Simulation summary

Nb6Cr5Ni (space group Immm) (-1.2% strain applied along the [001] axis) was studied in HSE06, where its calculated bandgap equals 0.00 eV.
Within MACE-MPA-0 (machine-learned potential), Cs2Rb2KCuSb2 (space group R-3m) (+1% (10-10) biaxial strain) is found to have a strain energy E_s of 0.595 meV/atom and a mean in-plane stress σ_∥ (positive = tensile) of 0.226 GPa.